CsZnFeSe3 (Ama2)
functional: r2SCAN+rVV10
net magnetic moment μ: 0.0 Bohr magnetons per atom